compound & space group & system & functional & calculated band gap [eV] & experimental value \\
\hline
ZnCdO2 & P3m1, no. 156 & - & DFT-HSE06 & 1.5 & - \\
cadmium difluoride & P3121, no. 152 & - & r2SCAN0 & 5.6 & CdF2 (cubic fluorite, Fm-3m): band gap 8.0 eV \\
Zr2PbBaO6 & Cm, no. 8 & under biaxial strain of -2.25% in the (100) plane & HSE06@PBE & 5.3 & - \\
ZnIn2HfO6 & R-3 & - & DFT-PBEsol & 2.0 & - \\